Simulation summary

Within PET-OMAD-S (machine-learned potential), Zn3Ir in I4/mmm (on the lattice of Zn3Al) is found to have a lowest ω_opt(Γ) (< 0 if imaginary) of 90.13 cm-1.

Within DFT (PBEsol), Li₂O in P4₂/mnm (+1% isotropic strain within the (001) plane) is found to have a lowest ω_opt(Γ) (< 0 if imaginary) of 153.7 cm-1, a κ_L perpendicular to c at 300 K of 15.58 W/m-K and a c-axis κ_lat at 300 K of 27.04 W/m-K.